With PET-OMat-S (machine-learned potential), we obtain for WCoNi2 (space group I4/mmm) a bulk modulus B of 243 GPa. Calculations on a neutral Ga-on-Sc antisite (next to 3 N) in Sc4Ga2CN (space group P-3m1) (32-atom cell) with r2SCAN+SOC yield a N(E) within ~0.4 eV of EF of 0.368 states/eV per atom. With HISS, we obtain for the (110) surface of V3W5 (space group P4/mmm) (6.5 Å film) (remark: doubtful: it includes the strain energy of another functional's geometry) a surface energy per unit area of 3.84 J/m². With r2SCAN+D4, we obtain for a (11-20)-oriented HgZnO2 surface (space group R-3m) (9.6 Å film) a surface energy per unit area of 0.67 J/m². Calculations on a neutral Na vacancy in NaAgO (space group Cmme) (24-atom cell) with DFT (r2SCAN) yield a mean radial displacement of the defect's first coordination shell (positive outward) of 0.139 Å and a largest displacement magnitude among host-lattice atoms of 0.382 Å. Calculations on Ta on the Pd site in NiAs-type PdTe (1 in 16) with DFT (r2SCAN) yield a substitutional energy of 0.85 eV. Calculations on As on the Ge site (site 1 of 2) in Y8Ge5Sn (space group I-4) (1 in 10) with hybrid DFT (HSE06) yield a N(E) within ~0.4 eV of EF of 0.476 states/eV per atom. With rev-vdW-DF2, we obtain for Se (space group C2/c) a length of lattice vector a of 5.553 Å, a unit-cell edge length b of 8.210 Å, a cell length c of 5.130 Å, a calculated density of 4.699 g/cm^3, a ⟨dNN⟩ of 2.324 Å and an avg. distance from Se to its 2 NNs of 2.418 Å. In the lab, Se (grey, P3121) shows a density of 4810 kg/m³. Calculations on Se on the Br site in RhTe6Br3 (space group R-3c) (1 in 12) with HSE06+D3(BJ) yield a calculated width of the largest electronic gap close to EF of 1.277 eV, a calculated E_gap (HOMO-LUMO) of 0.092 eV, a total spin magnetic moment of the cell of 1 μB and a largest single-site spin moment (m_max) of 0.170 μB. With DFT-PBEsol, we obtain for a neutral Fe-on-Sc antisite in ScFe2SnO6 (space group R3) (40-atom cell) a N(E) within ~0.4 eV of EF of 0.622 states/eV per atom, a degree of spin polarisation around EF of -2.07 %, a total spin magnetic moment of the cell of 3.498 μB and a largest single-site spin moment (m_max) of 3.559 μB. Calculations on a (101)-oriented La3W2N6 surface (space group I4/mmm) (11.7 Å film) with hybrid DFT (HSE06) (remark: doubtful: it includes the strain energy of another functional's geometry) yield a surface energy per unit area of 1.24 J/m². With DFT (r2SCAN), we obtain for Ga on the Zn site (site 1 of 2) in CdZn4O5 (space group I-4m2) (1 in 20) a calculated width of the largest electronic gap close to EF of 0.713 eV and a calculated E_gap (HOMO-LUMO) of 0.000 eV. With DFT (r2SCAN), we obtain for a neutral Co-on-Al antisite in MnCo2Al (space group P4/mmm) (32-atom cell) a mean radial displacement of the defect's first coordination shell (positive outward) of -0.044 Å and a largest displacement magnitude among host-lattice atoms of 0.044 Å. Calculations on a (100)-oriented Lu2Te3 surface (space group Fddd) (8.4 Å film) with hybrid DFT (HSE06) yield an ionization energy of 5.46 eV. Calculations on Mg on the In site in Y5Ag2In (space group I4/mcm) (1 in 4) with DFT-PBEsol yield a N(E) within ~0.4 eV of EF of 1.237 states/eV per atom. With DFT-PBEsol, we obtain for a (11-20)-oriented MgBe2Zn2S5 surface (space group R3m) (3.7 Å film) an electron affinity of 3.17 eV.